DFT results

La2NaS3SeTl (Pm)
functional: PBEsol
formation energy: -1.63 eV atom⁻¹

tetragonal BrH4N, two-dimensional crystal, number of layers: 1
functional: rev-vdW-DF2
formation energy: -0.53 eV atom⁻¹